Simulation summary

r²SCAN gives CaPd3Rh4O12 (Im-3, no. 204) a σ_abs/V for a small spherical nanoparticle in water at λ = 400–700 nm of 12 μm²/μm³ and a σ_abs/V for a small spherical nanoparticle in water at λ = 700–1350 nm of 6.3 μm²/μm³.
r²SCAN gives YSc5In6 (Immm, no. 71) a Vzz(Y) of 0.80 ×10²¹ V/m² and an EFG asymmetry parameter η at the Y site of 0.20.